Relaxed structures from a DFT study of Ir(CH2CHCH2)3 adsorbed on Ir(211) precovered with 7.7 CO per nm²

They can include metastable forms and reference structures, such as a clean host or a free molecule. Learned potentials proposed many of the starting structures, and made any amorphous part.

A slab (C23H15Ir121O14), relaxed in rev-vdW-DF2 with the first 60 atoms held:
173
Lattice="13.643 0 0 -2.7286 13.3674 0 0 0 30" pbc="T T F"
Ir 6.822 0 6
Ir -0.273 1.337 6
Ir 6.276 2.674 6
Ir -0.819 4.01 6
Ir 5.73 5.347 6
Ir -1.364 6.684 6
Ir 5.184 8.02 6
Ir -1.91 9.357 6
Ir 4.639 10.694 6
Ir -2.456 12.031 6
Ir 2.183 0.446 6.788
Ir 8.732 1.782 6.788
Ir 1.637 3.119 6.788
Ir 8.186 4.456 6.788
Ir 1.091 5.792 6.788
Ir 7.64 7.129 6.788
Ir 0.546 8.466 6.788
Ir 7.094 9.803 6.788
Ir 0 11.139 6.788
Ir 6.549 12.476 6.788
Ir 11.187 0.891 7.575
Ir 4.093 2.228 7.575
Ir 10.642 3.565 7.575
Ir 3.547 4.901 7.575
Ir 10.096 6.238 7.575
Ir 3.002 7.575 7.575
Ir 9.55 8.912 7.575
Ir 2.456 10.248 7.575
Ir 9.004 11.585 7.575
Ir 1.91 12.922 7.575
Ir 0 0 8.363
Ir 6.549 1.337 8.363
Ir -0.546 2.674 8.363
Ir 6.003 4.01 8.363
Ir -1.091 5.347 8.363
Ir 5.457 6.684 8.363
Ir -1.637 8.02 8.363
Ir 4.912 9.357 8.363
Ir -2.183 10.694 8.363
Ir 4.366 12.031 8.363
Ir 9.004 0.446 9.151
Ir 1.91 1.782 9.151
Ir 8.459 3.119 9.151
Ir 1.364 4.456 9.151
Ir 7.913 5.792 9.151
Ir 0.819 7.129 9.151
Ir 7.367 8.466 9.151
Ir 0.273 9.803 9.151
Ir 6.822 11.139 9.151
Ir -0.273 12.476 9.151
Ir 4.366 0.891 9.938
Ir 10.914 2.228 9.938
Ir 3.82 3.565 9.938
Ir 10.369 4.901 9.938
Ir 3.274 6.238 9.938
Ir 9.823 7.575 9.938
Ir 2.729 8.912 9.938
Ir 9.277 10.248 9.938
Ir 2.183 11.585 9.938
Ir 8.732 12.922 9.938
Ir 13.356 1.337 10.716
Ir 6.266 2.676 10.708
Ir 12.821 4.01 10.701
Ir 5.723 5.347 10.711
Ir 12.27 6.683 10.709
Ir 5.18 8.017 10.713
Ir 11.724 9.352 10.707
Ir 4.63 10.686 10.706
Ir 11.179 12.028 10.704
Ir 4.079 13.365 10.706
Ir 2.164 0.436 11.508
Ir 8.713 1.781 11.476
Ir 1.615 3.117 11.516
Ir 8.167 4.45 11.503
Ir 1.064 5.784 11.516
Ir 7.621 7.126 11.513
Ir 0.533 8.463 11.508
Ir 7.075 9.8 11.511
Ir -0.03 11.136 11.515
Ir 6.528 12.464 11.479
Ir 11.196 0.902 12.282
Ir 4.074 2.219 12.296
Ir 10.621 3.566 12.275
Ir 3.544 4.894 12.297
Ir 10.085 6.238 12.296
Ir 2.989 7.564 12.298
Ir 9.549 8.896 12.291
Ir 2.447 10.239 12.296
Ir 8.991 11.58 12.278
Ir 1.908 12.919 12.295
Ir 5.448 6.682 13.048
Ir 11.978 8.016 13.05
Ir 6.55 1.311 13.059
Ir 13.051 2.676 13.078
Ir 5.986 4 13.053
Ir 12.508 5.331 13.058
Ir 4.893 9.37 13.064
Ir 11.418 10.691 13.056
Ir 4.372 12.036 13.065
Ir 10.885 13.355 13.057
Ir 9.022 0.44 13.776
Ir 6.754 11.178 13.934
Ir 1.836 1.765 13.959
Ir 8.392 3.073 13.981
Ir 1.305 4.447 13.967
Ir 7.881 5.771 13.963
Ir 0.745 7.105 13.955
Ir 7.306 8.481 13.972
Ir 0.203 9.789 13.958
Ir -0.327 12.464 13.969
Ir 4.42 0.9 14.594
Ir 10.938 2.268 14.625
Ir 3.848 3.562 14.602
Ir 10.385 4.859 14.578
Ir 3.376 6.254 14.604
Ir 9.867 7.586 14.608
Ir 2.736 8.902 14.606
Ir 9.23 10.268 14.559
Ir 2.245 11.588 14.591
Ir 8.752 12.869 14.575
C 7.625 2.768 15.628
C 1.143 1.628 15.66
C 0.085 6.968 15.676
C 6.794 8.421 15.745
C -0.37 9.676 15.708
C 0.918 4.371 15.771
C 7.453 5.624 15.758
C -0.599 12.419 15.795
H 5.105 10.567 15.907
C 5.962 11.257 15.983
H 4.637 13 15.977
Ir 9.875 0.563 16.327
C 4.691 0.898 16.434
C 3.972 6.334 16.361
C 10.123 7.639 16.439
C 2.505 11.523 16.431
H 10.556 12.885 16.422
C 3.891 3.564 16.462
C 2.649 8.753 16.46
C 9.83 10.846 16.478
C 9.627 12.312 16.465
C 5.504 12.577 16.502
C 10.916 4.468 16.573
H 10.864 10.529 16.649
H 6.727 10.829 16.64
O 0.703 1.539 16.729
O 7.129 2.597 16.663
C 11.189 3.011 16.698
H 12.251 2.768 16.848
H 11.79 5.096 16.798
O -0.324 6.885 16.754
O -0.698 9.614 16.816
O 0.722 4.322 16.911
O 7.254 5.522 16.893
O 6.522 8.398 16.868
O -0.703 12.408 16.948
H 10.042 4.802 17.159
H 9.147 10.3 17.153
O 4.406 6.409 17.431
C 8.628 12.885 17.413
O 4.88 0.9 17.576
C 10.271 2.208 17.552
O 3.883 3.568 17.619
O 10.288 7.68 17.587
O 2.532 8.648 17.607
O 2.695 11.499 17.575
H 9.306 2.7 17.745
C 5.786 13.099 17.801
H 8.128 12.106 18.004
H 11.824 0.25 18.089
H 7.839 0.496 18.198
H 10.713 1.887 18.507
H 6.275 12.484 18.559

A slab (C23H15Ir121O14), relaxed in rev-vdW-DF2 with the first 60 atoms held:
173
Lattice="13.643 0 0 -2.7286 13.3674 0 0 0 30" pbc="T T F"
Ir 6.822 0 6
Ir -0.273 1.337 6
Ir 6.276 2.674 6
Ir -0.819 4.01 6
Ir 5.73 5.347 6
Ir -1.364 6.684 6
Ir 5.184 8.02 6
Ir -1.91 9.357 6
Ir 4.639 10.694 6
Ir -2.456 12.031 6
Ir 2.183 0.446 6.788
Ir 8.732 1.782 6.788
Ir 1.637 3.119 6.788
Ir 8.186 4.456 6.788
Ir 1.091 5.792 6.788
Ir 7.64 7.129 6.788
Ir 0.546 8.466 6.788
Ir 7.094 9.803 6.788
Ir 0 11.139 6.788
Ir 6.549 12.476 6.788
Ir 11.187 0.891 7.575
Ir 4.093 2.228 7.575
Ir 10.642 3.565 7.575
Ir 3.547 4.901 7.575
Ir 10.096 6.238 7.575
Ir 3.002 7.575 7.575
Ir 9.55 8.912 7.575
Ir 2.456 10.248 7.575
Ir 9.004 11.585 7.575
Ir 1.91 12.922 7.575
Ir 0 0 8.363
Ir 6.549 1.337 8.363
Ir -0.546 2.674 8.363
Ir 6.003 4.01 8.363
Ir -1.091 5.347 8.363
Ir 5.457 6.684 8.363
Ir -1.637 8.02 8.363
Ir 4.912 9.357 8.363
Ir -2.183 10.694 8.363
Ir 4.366 12.031 8.363
Ir 9.004 0.446 9.151
Ir 1.91 1.782 9.151
Ir 8.459 3.119 9.151
Ir 1.364 4.456 9.151
Ir 7.913 5.792 9.151
Ir 0.819 7.129 9.151
Ir 7.367 8.466 9.151
Ir 0.273 9.803 9.151
Ir 6.822 11.139 9.151
Ir -0.273 12.476 9.151
Ir 4.366 0.891 9.938
Ir 10.914 2.228 9.938
Ir 3.82 3.565 9.938
Ir 10.369 4.901 9.938
Ir 3.274 6.238 9.938
Ir 9.823 7.575 9.938
Ir 2.729 8.912 9.938
Ir 9.277 10.248 9.938
Ir 2.183 11.585 9.938
Ir 8.732 12.922 9.938
Ir 13.356 1.333 10.714
Ir 6.263 2.666 10.711
Ir -0.811 4.015 10.694
Ir 5.72 5.351 10.707
Ir 12.27 6.684 10.709
Ir 5.175 8.018 10.715
Ir 11.725 9.353 10.711
Ir 4.628 10.687 10.706
Ir 11.179 12.026 10.703
Ir 4.077 13.365 10.708
Ir 2.167 0.439 11.508
Ir 8.707 1.77 11.467
Ir 1.615 3.115 11.513
Ir 8.159 4.451 11.477
Ir 1.067 5.786 11.517
Ir 7.62 7.118 11.514
Ir 0.533 8.466 11.507
Ir 7.073 9.795 11.512
Ir -0.028 11.138 11.519
Ir 6.521 12.46 11.471
Ir 10.656 3.575 12.247
Ir 11.198 0.896 12.281
Ir 4.075 2.228 12.302
Ir 3.539 4.902 12.293
Ir 10.091 6.238 12.295
Ir 2.981 7.572 12.301
Ir 9.539 8.893 12.294
Ir 2.45 10.25 12.298
Ir 8.995 11.574 12.277
Ir 1.916 12.939 12.302
Ir 5.98 4.02 13.039
Ir 13.048 2.676 13.071
Ir 12.511 5.333 13.059
Ir 5.44 6.68 13.064
Ir 11.976 8.017 13.052
Ir 4.895 9.37 13.055
Ir 11.412 10.684 13.055
Ir 4.374 12.038 13.069
Ir 10.885 13.354 13.051
Ir 6.544 1.328 13.271
Ir 9.061 0.415 13.78
Ir 8.477 3.12 13.818
Ir 6.763 11.152 13.93
Ir 1.816 1.768 13.961
Ir 1.295 4.439 13.967
Ir 7.871 5.75 13.974
Ir 0.744 7.113 13.963
Ir 7.303 8.468 13.977
Ir 0.204 9.784 13.962
Ir -0.351 12.451 13.968
Ir 4.304 0.883 14.611
Ir 10.9 2.259 14.627
Ir 3.891 3.584 14.597
Ir 10.354 4.838 14.568
Ir 3.291 6.244 14.605
Ir 9.856 7.577 14.607
Ir 2.785 8.923 14.6
Ir 9.229 10.263 14.564
Ir 2.228 11.592 14.593
Ir 8.736 12.869 14.57
C 7.255 2.082 15.025
C 1.118 1.621 15.659
C 0.092 6.963 15.685
C 6.737 8.263 15.724
C -0.325 9.653 15.725
C 0.884 4.327 15.763
C 7.498 5.41 15.757
C -0.687 12.367 15.779
H 5.187 10.46 15.911
C 6.028 11.163 15.993
H 4.645 12.847 16.019
O 7.072 1.981 16.2
Ir 9.824 0.535 16.338
C 4.442 3.726 16.367
C 10.109 7.639 16.437
C 3.174 8.986 16.416
C 2.387 11.662 16.445
H 10.565 12.863 16.373
C 4.275 0.973 16.471
C 3.272 6.226 16.466
C 9.778 10.856 16.498
C 9.617 12.327 16.457
C 5.533 12.459 16.531
C 10.894 4.461 16.565
H 6.81 10.737 16.634
O 0.676 1.512 16.725
C 11.101 2.993 16.701
H 10.801 10.513 16.695
H 11.797 5.049 16.775
O -0.305 6.86 16.765
O 6.413 8.122 16.825
O -0.636 9.584 16.837
H 12.145 2.709 16.906
O 0.666 4.268 16.898
O 7.341 5.194 16.881
O -0.829 12.337 16.928
H 10.04 4.84 17.152
H 9.068 10.34 17.168
O 4.847 3.818 17.447
C 8.671 12.986 17.404
C 10.107 2.232 17.513
O 3.477 9.042 17.533
O 4.228 1.017 17.626
H 9.119 2.717 17.56
O 3.213 6.203 17.621
O 10.276 7.688 17.585
O 2.497 11.704 17.598
C 5.811 12.992 17.826
H 11.891 0.444 17.943
H 8.238 12.279 18.123
H 7.836 0.356 18.235
H 10.45 1.964 18.523
H 6.342 12.398 18.573

A slab (C23H15Ir121O14), relaxed in rev-vdW-DF2 with the first 60 atoms held:
173
Lattice="13.643 0 0 -2.7286 13.3674 0 0 0 30" pbc="T T F"
Ir 6.822 0 6
Ir -0.273 1.337 6
Ir 6.276 2.674 6
Ir -0.819 4.01 6
Ir 5.73 5.347 6
Ir -1.364 6.684 6
Ir 5.184 8.02 6
Ir -1.91 9.357 6
Ir 4.639 10.694 6
Ir -2.456 12.031 6
Ir 2.183 0.446 6.788
Ir 8.732 1.782 6.788
Ir 1.637 3.119 6.788
Ir 8.186 4.456 6.788
Ir 1.091 5.792 6.788
Ir 7.64 7.129 6.788
Ir 0.546 8.466 6.788
Ir 7.094 9.803 6.788
Ir 0 11.139 6.788
Ir 6.549 12.476 6.788
Ir 11.187 0.891 7.575
Ir 4.093 2.228 7.575
Ir 10.642 3.565 7.575
Ir 3.547 4.901 7.575
Ir 10.096 6.238 7.575
Ir 3.002 7.575 7.575
Ir 9.55 8.912 7.575
Ir 2.456 10.248 7.575
Ir 9.004 11.585 7.575
Ir 1.91 12.922 7.575
Ir 0 0 8.363
Ir 6.549 1.337 8.363
Ir -0.546 2.674 8.363
Ir 6.003 4.01 8.363
Ir -1.091 5.347 8.363
Ir 5.457 6.684 8.363
Ir -1.637 8.02 8.363
Ir 4.912 9.357 8.363
Ir -2.183 10.694 8.363
Ir 4.366 12.031 8.363
Ir 9.004 0.446 9.151
Ir 1.91 1.782 9.151
Ir 8.459 3.119 9.151
Ir 1.364 4.456 9.151
Ir 7.913 5.792 9.151
Ir 0.819 7.129 9.151
Ir 7.367 8.466 9.151
Ir 0.273 9.803 9.151
Ir 6.822 11.139 9.151
Ir -0.273 12.476 9.151
Ir 4.366 0.891 9.938
Ir 10.914 2.228 9.938
Ir 3.82 3.565 9.938
Ir 10.369 4.901 9.938
Ir 3.274 6.238 9.938
Ir 9.823 7.575 9.938
Ir 2.729 8.912 9.938
Ir 9.277 10.248 9.938
Ir 2.183 11.585 9.938
Ir 8.732 12.922 9.938
Ir 13.347 1.333 10.705
Ir 6.251 2.673 10.715
Ir 12.8 4.01 10.714
Ir 5.717 5.347 10.713
Ir 12.265 6.681 10.712
Ir 5.161 8.017 10.716
Ir 11.711 9.349 10.715
Ir 4.625 10.691 10.71
Ir 11.174 12.024 10.703
Ir 4.066 13.363 10.715
Ir 2.164 0.441 11.471
Ir 8.714 1.781 11.469
Ir 1.614 3.125 11.477
Ir 8.164 4.465 11.49
Ir 1.076 5.78 11.493
Ir 7.622 7.122 11.491
Ir 0.525 8.467 11.492
Ir 7.075 9.807 11.498
Ir -0.017 11.12 11.484
Ir 6.531 12.464 11.477
Ir 11.192 0.876 12.288
Ir 4.101 2.238 12.299
Ir 10.639 3.568 12.298
Ir 3.537 4.903 12.297
Ir 10.089 6.229 12.305
Ir 3.001 7.578 12.298
Ir 9.544 8.905 12.296
Ir 2.45 10.247 12.296
Ir 9.007 11.577 12.292
Ir 1.911 12.921 12.297
Ir 0.019 -0.001 13.08
Ir 6.555 1.339 13.113
Ir 13.088 2.657 13.07
Ir 5.998 3.998 13.079
Ir 12.537 5.351 13.08
Ir 5.444 6.69 13.09
Ir 12.005 8.01 13.08
Ir 4.912 9.346 13.073
Ir 11.45 10.697 13.082
Ir 4.355 12.053 13.08
Ir 8.965 0.455 13.771
Ir 1.877 1.759 13.767
Ir 8.425 3.09 13.78
Ir 0.783 7.125 13.778
Ir 7.338 8.461 13.781
Ir -0.312 12.483 13.77
Ir 1.262 4.424 13.998
Ir 7.827 5.779 14.003
Ir 0.194 9.782 13.992
Ir 6.736 11.14 13.98
Ir 4.255 0.874 14.621
Ir 10.839 2.197 14.6
Ir 3.83 3.562 14.584
Ir 10.347 4.875 14.599
Ir 3.194 6.232 14.613
Ir 9.84 7.583 14.592
Ir 2.772 8.917 14.596
Ir 9.223 10.224 14.609
Ir 2.173 11.594 14.589
Ir 8.823 12.94 14.595
C 0.625 4.183 15.715
C 6.176 11.207 15.733
C 7.287 5.717 15.765
C -0.33 9.714 15.763
C 9.842 13.001 16.145
C 3.42 8.986 16.334
C 3.928 0.886 16.445
C 10.913 1.955 16.435
C 4.247 3.734 16.384
C 10.48 4.809 16.448
C 10.307 7.666 16.391
C 2.407 11.661 16.426
C 2.924 6.238 16.453
C 9.086 10.253 16.463
O 0.233 4.029 16.792
O 5.852 11.265 16.844
O 6.988 5.687 16.883
O -0.633 9.691 16.877
H 8.322 0.905 17.019
O 10.555 13.078 17.055
O 3.905 9.028 17.386
O 4.543 3.844 17.499
O 10.651 7.737 17.494
O 3.691 0.886 17.581
O 10.971 1.803 17.585
O 10.55 4.769 17.606
O 2.7 6.228 17.588
O 8.964 10.283 17.614
O 2.58 11.713 17.573
H 6.63 0.622 17.704
C 7.559 1.195 17.748
H 8.304 3.241 17.946
C 7.542 2.521 18.253
H 4.926 12.085 18.875
C 6.67 2.82 19.339
H 5.683 2.36 19.386
H 10.55 2.9 19.742
H 6.743 3.804 19.805
H 2.896 13.203 19.775
Ir 8.137 1.274 19.918
C 4.948 12.519 19.874
H 7.091 12.267 20.098
C 9.618 2.912 20.306
H 9.056 3.848 20.261
C 3.8 13.182 20.386
C 6.181 12.645 20.569
C 9.466 2.058 21.427
H 3.638 13.25 21.462
H 10.267 1.372 21.709
H 6.185 12.656 21.661
C 8.176 1.947 22.02
H 7.529 2.822 22.089
H 8.021 1.194 22.796

A slab (C23H15Ir121O14), relaxed in rev-vdW-DF2 with the first 60 atoms held:
173
Lattice="13.643 0 0 -2.7286 13.3674 0 0 0 30" pbc="T T F"
Ir 6.822 0 6
Ir -0.273 1.337 6
Ir 6.276 2.674 6
Ir -0.819 4.01 6
Ir 5.73 5.347 6
Ir -1.364 6.684 6
Ir 5.184 8.02 6
Ir -1.91 9.357 6
Ir 4.639 10.694 6
Ir -2.456 12.031 6
Ir 2.183 0.446 6.788
Ir 8.732 1.782 6.788
Ir 1.637 3.119 6.788
Ir 8.186 4.456 6.788
Ir 1.091 5.792 6.788
Ir 7.64 7.129 6.788
Ir 0.546 8.466 6.788
Ir 7.094 9.803 6.788
Ir 0 11.139 6.788
Ir 6.549 12.476 6.788
Ir 11.187 0.891 7.575
Ir 4.093 2.228 7.575
Ir 10.642 3.565 7.575
Ir 3.547 4.901 7.575
Ir 10.096 6.238 7.575
Ir 3.002 7.575 7.575
Ir 9.55 8.912 7.575
Ir 2.456 10.248 7.575
Ir 9.004 11.585 7.575
Ir 1.91 12.922 7.575
Ir 0 0 8.363
Ir 6.549 1.337 8.363
Ir -0.546 2.674 8.363
Ir 6.003 4.01 8.363
Ir -1.091 5.347 8.363
Ir 5.457 6.684 8.363
Ir -1.637 8.02 8.363
Ir 4.912 9.357 8.363
Ir -2.183 10.694 8.363
Ir 4.366 12.031 8.363
Ir 9.004 0.446 9.151
Ir 1.91 1.782 9.151
Ir 8.459 3.119 9.151
Ir 1.364 4.456 9.151
Ir 7.913 5.792 9.151
Ir 0.819 7.129 9.151
Ir 7.367 8.466 9.151
Ir 0.273 9.803 9.151
Ir 6.822 11.139 9.151
Ir -0.273 12.476 9.151
Ir 4.366 0.891 9.938
Ir 10.914 2.228 9.938
Ir 3.82 3.565 9.938
Ir 10.369 4.901 9.938
Ir 3.274 6.238 9.938
Ir 9.823 7.575 9.938
Ir 2.729 8.912 9.938
Ir 9.277 10.248 9.938
Ir 2.183 11.585 9.938
Ir 8.732 12.922 9.938
Ir 13.364 1.327 10.676
Ir 6.249 2.667 10.716
Ir 12.803 4.005 10.702
Ir 5.72 5.35 10.703
Ir 12.26 6.685 10.693
Ir 5.162 8.024 10.729
Ir 11.724 9.357 10.696
Ir 4.622 10.694 10.722
Ir 11.18 12.023 10.693
Ir 4.076 13.357 10.714
Ir 2.177 0.434 11.48
Ir 8.7 1.772 11.495
Ir 1.628 3.107 11.453
Ir 8.167 4.454 11.475
Ir 1.059 5.788 11.465
Ir 7.585 7.121 11.541
Ir 0.517 8.486 11.486
Ir 7.045 9.791 11.548
Ir -0.007 11.141 11.51
Ir 6.51 12.467 11.511
Ir 2.987 7.597 12.243
Ir 11.169 0.883 12.26
Ir 4.099 2.215 12.325
Ir 10.652 3.565 12.256
Ir 3.564 4.882 12.274
Ir 10.084 6.213 12.27
Ir 9.546 8.926 12.279
Ir 2.457 10.257 12.316
Ir 8.991 11.593 12.281
Ir 1.904 12.907 12.312
Ir -0.001 0.025 13.024
Ir 11.439 10.684 13.014
Ir 13.096 2.663 13.074
Ir 6.016 4.021 13.059
Ir 12.551 5.316 13.14
Ir 11.969 7.993 13.05
Ir 4.346 12.043 13.069
Ir 6.583 1.389 13.207
Ir 5.486 6.685 13.264
Ir 4.955 9.391 13.264
Ir 0.729 7.115 13.745
Ir 1.857 1.769 13.753
Ir 8.526 3.132 13.797
Ir 1.285 4.45 13.761
Ir 8.969 0.437 13.989
Ir 7.916 5.75 13.976
Ir 7.439 8.459 13.996
Ir 0.131 9.757 13.973
Ir 6.861 11.163 13.966
Ir -0.409 12.468 13.968
Ir 3.112 6.21 14.446
Ir 8.851 12.957 14.519
Ir 10.993 2.187 14.619
Ir 3.613 3.579 14.596
Ir 9.916 7.539 14.558
Ir 9.421 10.302 14.601
Ir 2.164 11.583 14.602
Ir 4.297 0.897 14.724
Ir 10.446 4.923 14.682
Ir 2.575 8.849 14.692
C 6.039 1.869 15.099
C 4.897 6.552 15.232
C 4.482 9.414 15.204
Ir -0.583 3.911 15.573
C -0.384 9.653 15.736
C -1.114 12.539 15.666
C 8.473 0.399 15.77
C 9.824 3.329 15.842
C 7.636 5.413 15.787
C 6.855 11.244 15.837
C 7.374 8.389 15.861
O 6.541 2.393 16.042
H -0.594 6.507 16.039
H 12.14 0.031 16.274
C 11.724 1.128 16.32
O 5.304 6.68 16.336
O 4.938 9.589 16.281
H 1.578 5.408 16.403
C 9.83 10.359 16.407
C 2.55 11.497 16.419
C 3.994 0.709 16.549
C 2.467 3.451 16.491
C 10.565 7.26 16.53
C 2.234 8.363 16.461
C 1.293 4.364 16.632
C -1.101 5.703 16.605
C 11.063 5.868 16.585
H 2.24 2.399 16.685
C 3.804 3.887 16.726
H 11.329 8.018 16.739
O -1.553 12.622 16.737
H 0.208 1.56 16.776
C 12.85 1.997 16.756
O 8.201 0.357 16.89
O 9.372 3.179 16.936
O 7.533 5.217 16.918
O -0.656 9.598 16.86
H 3.978 4.93 16.995
O 7.441 8.353 17.013
O 6.943 11.338 16.985
H 10.909 1.081 17.055
H 4.554 3.199 17.123
H 9.669 7.428 17.149
H 10.537 5.255 17.328
C 12.561 3.142 17.54
O 10.076 10.398 17.539
O 2.845 11.452 17.539
H -0.699 5.681 17.63
O 2.053 8.055 17.56
O 3.842 0.638 17.693
H 1.016 4.357 17.698
H 11.518 3.344 17.792
H -0.375 3.454 18.308

A slab (C23H15Ir121O14), relaxed in rev-vdW-DF2 with the first 60 atoms held:
173
Lattice="13.643 0 0 -2.7286 13.3674 0 0 0 30" pbc="T T F"
Ir 6.822 0 6
Ir -0.273 1.337 6
Ir 6.276 2.674 6
Ir -0.819 4.01 6
Ir 5.73 5.347 6
Ir -1.364 6.684 6
Ir 5.184 8.02 6
Ir -1.91 9.357 6
Ir 4.639 10.694 6
Ir -2.456 12.031 6
Ir 2.183 0.446 6.788
Ir 8.732 1.782 6.788
Ir 1.637 3.119 6.788
Ir 8.186 4.456 6.788
Ir 1.091 5.792 6.788
Ir 7.64 7.129 6.788
Ir 0.546 8.466 6.788
Ir 7.094 9.803 6.788
Ir 0 11.139 6.788
Ir 6.549 12.476 6.788
Ir 11.187 0.891 7.575
Ir 4.093 2.228 7.575
Ir 10.642 3.565 7.575
Ir 3.547 4.901 7.575
Ir 10.096 6.238 7.575
Ir 3.002 7.575 7.575
Ir 9.55 8.912 7.575
Ir 2.456 10.248 7.575
Ir 9.004 11.585 7.575
Ir 1.91 12.922 7.575
Ir 0 0 8.363
Ir 6.549 1.337 8.363
Ir -0.546 2.674 8.363
Ir 6.003 4.01 8.363
Ir -1.091 5.347 8.363
Ir 5.457 6.684 8.363
Ir -1.637 8.02 8.363
Ir 4.912 9.357 8.363
Ir -2.183 10.694 8.363
Ir 4.366 12.031 8.363
Ir 9.004 0.446 9.151
Ir 1.91 1.782 9.151
Ir 8.459 3.119 9.151
Ir 1.364 4.456 9.151
Ir 7.913 5.792 9.151
Ir 0.819 7.129 9.151
Ir 7.367 8.466 9.151
Ir 0.273 9.803 9.151
Ir 6.822 11.139 9.151
Ir -0.273 12.476 9.151
Ir 4.366 0.891 9.938
Ir 10.914 2.228 9.938
Ir 3.82 3.565 9.938
Ir 10.369 4.901 9.938
Ir 3.274 6.238 9.938
Ir 9.823 7.575 9.938
Ir 2.729 8.912 9.938
Ir 9.277 10.248 9.938
Ir 2.183 11.585 9.938
Ir 8.732 12.922 9.938
Ir 6.806 0.001 10.706
Ir 13.353 1.339 10.719
Ir 6.265 2.675 10.713
Ir 12.818 4.01 10.707
Ir 5.724 5.347 10.71
Ir 12.269 6.684 10.709
Ir 5.176 8.014 10.707
Ir 11.727 9.353 10.709
Ir 4.622 10.691 10.706
Ir 11.173 12.029 10.707
Ir 2.164 0.439 11.51
Ir 8.712 1.781 11.489
Ir 1.617 3.12 11.514
Ir 8.166 4.451 11.509
Ir 1.063 5.785 11.516
Ir 7.621 7.13 11.517
Ir 0.533 8.464 11.507
Ir 7.077 9.788 11.466
Ir -0.03 11.14 11.512
Ir 6.525 12.478 11.454
Ir 11.196 0.908 12.296
Ir 4.071 2.225 12.296
Ir 10.626 3.555 12.291
Ir 3.543 4.902 12.296
Ir 10.09 6.244 12.296
Ir 2.988 7.57 12.292
Ir 9.551 8.899 12.287
Ir 2.444 10.245 12.296
Ir 9.017 11.585 12.262
Ir 1.906 12.92 12.296
Ir 5.447 6.689 13.045
Ir 6.546 1.307 13.068
Ir 13.059 2.677 13.079
Ir 5.981 4.005 13.05
Ir 12.513 5.333 13.057
Ir 11.98 8.014 13.052
Ir 4.9 9.379 13.07
Ir 11.422 10.69 13.062
Ir 4.385 12.034 13.091
Ir 10.877 13.357 13.064
Ir 6.812 11.147 13.742
Ir 9.004 0.424 13.808
Ir 1.834 1.768 13.961
Ir 8.368 3.078 13.997
Ir 1.31 4.45 13.966
Ir 7.87 5.788 13.969
Ir 0.753 7.11 13.953
Ir 7.294 8.495 13.985
Ir 0.202 9.793 13.959
Ir -0.325 12.465 13.973
Ir 4.407 0.904 14.597
Ir 10.878 2.234 14.639
Ir 3.859 3.57 14.6
Ir 10.35 4.864 14.556
Ir 3.387 6.264 14.604
Ir 9.86 7.593 14.605
Ir 2.738 8.911 14.601
Ir 9.22 10.295 14.554
Ir 2.249 11.593 14.595
Ir 8.674 12.866 14.583
C 1.153 1.639 15.666
C 7.583 2.883 15.651
C 0.195 7.012 15.709
C 6.719 8.674 15.731
C -0.457 9.679 15.679
C 1 4.388 15.785
C 7.453 5.772 15.773
C -0.63 12.413 15.793
H 5.521 11.492 15.981
C 4.006 6.426 16.346
Ir 9.797 0.617 16.432
C 4.567 0.938 16.448
C 10.112 7.691 16.433
C 2.493 11.571 16.436
H 10.502 12.908 16.383
C 3.979 3.653 16.455
C 11.174 4.609 16.457
H 12.096 5.19 16.541
C 2.659 8.813 16.459
C 9.664 10.92 16.51
C 9.54 12.399 16.505
C 11.349 3.147 16.58
O 0.722 1.555 16.739
O 7.048 2.815 16.679
H 12.388 2.814 16.695
H 10.676 10.56 16.74
H 7.098 0.187 16.751
O -0.133 6.959 16.817
O 6.393 8.825 16.832
O -0.856 9.615 16.763
C 5.937 12.04 16.832
O 0.861 4.35 16.934
O 7.262 5.771 16.913
O -0.755 12.397 16.945
H 10.397 5.021 17.125
H 8.923 10.412 17.151
C 5.245 13.185 17.289
C 10.37 2.434 17.428
O 4.46 6.547 17.404
H 6.548 11.451 17.517
C 8.664 13.071 17.496
O 4.673 0.952 17.602
H 9.463 3.033 17.584
O 4.039 3.705 17.609
O 10.28 7.751 17.581
O 2.549 8.735 17.608
O 2.656 11.567 17.584
H 11.916 0.524 18.006
H 8.236 12.381 18.236
C 8.584 0.586 18.306
H 10.778 2.141 18.406
H 8.121 1.527 18.603
H 9.193 0.095 19.068
